Formula & System & Functional & Remark & net Mo deposition per ALD cycle at 400 °C [atoms/nm²] \\
\hline
thermal ALD of Mo on Mo(321) using CpMo(CO)2(NO) followed by O2 & doses: 10 Pa for 2 s then 100 Pa for 10 s, with 5 s purges & a mean-field microkinetic model on RPBE//rev-vdW-DF2 (worse than guessing on published processes) & this model missed its lab check; every site acts as a step edge in the model; the model has no sink for the precursor's carbon, so any that stays limits growth; saturation is unsure, as dense layers rebuild the surface; self-limited growth & 1.2 \\